Formula, Space group, System, Theory, Remark, Result
BeZn2SeTe2(11-20) surface, No. 156, 10.2-Å-thick slab, HSE06, -, mean nearest-neighbour (NN) spacing 2.405 Å; slab thickness d between the centres of the outermost atoms 9.072 Å; minimum nearest-neighbour distance 2.130 Å
alpha-Co, No. 194, "Sb substitutional, site fraction 1/36", r²SCAN, -, a 2.490 Å; c lattice constant 4.052 Å; mean distance between the dopant and its 12 nearest neighbours 2.581 Å; relative change in mean atomic volume 2.801 %
Ga2Al3P3Sb2, Imm2, "neutral Ga-on-P antisite (next to 4 Al), 30-atom cell, from the pure elements", r²SCAN, -, E_f 2.9 eV
fluorite-type PtSn2, -, "Mn on the Sn site, site fraction 1/16", r²SCAN, doubtful, energy of substitution -0.5 eV
K2Cr2O7, No. 15, "W on the Cr site, site fraction 1/8", HSE06, -, calculated largest eigenvalue gap in the neighborhood of the Fermi level 4.403 eV; calculated energy gap between occupied and unoccupied states 4.403 eV
ordered W0.5Mo0.5S1.5Se0.5, -, "As on the S site (site 2 of 3) in a sheet, doped with 16.7% arsenic", PBEsol, doubtful, workfunction 5.4 eV
In6HgTe4(110) surface, No. 2, 8.1-Å-thick slab, MS-PBEl, -, ionisation energy 4.5 eV
Ti8Al2CN3O2, Cm, -, HSE06, -, DOS near EF (about ±0.4 eV) 0.307 states/eV per atom